We ran HSE06 on BaCa(CO3)2 (R-3m) and found that its magnetic moment is 0.00 μB/atom.
When Cs2SnO2S (Cmcm) is calculated with r2SCAN+rVV10, the density is 5.11 g/cm³, the energy above competing phases is -42 meV/atom and the cohesive energy is 3.99 eV/atom.
In the lab, RbMnCl3 (Pm-3m) shows a Néel temperature of 112.5 K (cubic, high-pressure phase). When RbMnCl3 (Pm-3m) is calculated with r2SCAN+U fit to orders, Monte Carlo, the Néel temperature by the fit to orders is 91 K.
When Hf3Zr2RuSn3 (P6_3/mcm, no. 193) is calculated with r2SCAN, the formation energy is -0.52 eV/atom.
When EuRh5InAs2 (P4/mmm, no. 123) is calculated with r2SCAN, the shear modulus is 69 GPa and the Young's modulus is 177 GPa.
When BaPd2SbF (P4/nmm, no. 129) is calculated with r2SCAN+rVV10, the formation energy is -1.41 eV/atom.
We ran PBE on Cs2TiMoN4 (F-43m) and found that its computed least direct gap is 1.24 eV.
When TiBeBN (P-3m1, no. 164) is calculated with r2SCAN, the volume is 8.0 Å³/atom.
We ran HSE06 on pyrite FeS2 (Pa-3) and found that its computed band gap is 2.23 eV.
When Sr2MnPtO6 (Fm-3m, no. 225) is calculated with r2SCAN+U, the volume is 11.9 Å³/atom.
We ran r2SCAN on LiNdMnGe2 (I-4m2) (remark: 4f moments left out) and found that its largest atomic moment is 3.78 μB, its magnetisation is 0.47 T, its size of the spin polarisation at Fermi level is 46 % and its lead of parallel spins over the best other order is 45 meV per magnetic atom.
We ran r2SCAN on SrPt2AuGa2 (Cmmm, no. 65) and found that its computed band gap is 0.00 eV.
We ran r2SCAN on KNaPt5Cu2 (R-3m, no. 166) and found that its volume is 17.4 Å³/atom.
We ran a learned potential, which relaxed it where DFT didn't on LiNi2H3 (C2/m, no. 12) and found that its volume, as a learned potential alone relaxes it is 6.49 Å³ per atom, its formation energy, as a learned potential alone relaxes it is -0.171 eV per atom and its energy above rivals, as a learned potential alone relaxes it is 28 meV per atom.
When Fe12As5 (R32, no. 155) is calculated with PBE, the density is 8.18 g/cm³, the energy above competing phases is 67 meV/atom, the cohesive energy is 4.40 eV/atom and the states at Fermi level is 0.67 per eV per atom.
We ran the free ion's multiplets on SmBiPo (Pnma, no. 62) and found that its free f ion's effective moment at 300 K is 1.6 μB.